Task: estimate the r2SCAN+rVV10 with HSE06 band edges result for ZnS(100) (F$\bar{4}$3m) on top of Bi$_2$TeO$_5$(100) (Aem2).
Answer: valence offset (film less substrate) 0.930 eV and conduction offset (film less substrate) 1.25 eV

Task: estimate the r2SCAN+rVV10 result for P63/mmc Re(0001) on P63/mmc Os(0001).
Answer: work of separation 7.02 J/m², shortest distance across 2.70 Å and contact potential -0.317 eV

Task: estimate the r2SCAN+rVV10 result for SrHCl(001) (P4/nmm) grown on PbS(100) (Fm$\bar{3}$m).
Answer: work of separation 0.461 J/m², shortest distance across 2.92 Å and interface dipole 0.333 eV

Q: What does r2SCAN+rVV10 give for Ir(111) on LiTaO3(10−10) (lithium niobate structure)?
A: The spacing is 2.09 Å.

Task: estimate the r2SCAN+rVV10 with HSE06 band edges result for MnO(100) (Fm$\bar{3}$m) on top of TiO$_2$(100) (P4$_2$/mnm), lattice match 2.
Answer: valence offset (film less substrate) 1.55 eV and conduction offset (film less substrate) 1.18 eV

Q: What does DFT-r2SCAN give for hexagonal IrPtBe$_4$ (P6$_2$22)?
A: The formation energy is -0.6 eV per atom.

Task: estimate the DFT-PBEsol result for the (100) surface of Tl2Cu2ZrTiTe6 (C2/m).
Answer: work function 3.9 eV

Q: What does r2SCAN+rVV10 give for CaI$_2$(0001) (P$\bar{3}$m1) grown on WS$_2$(0001) (P6$_3$/mmc)?
A: The work of separation is 0.220 J/m², the shortest distance across is 3.63 Å and the interface dipole is -0.0969 eV.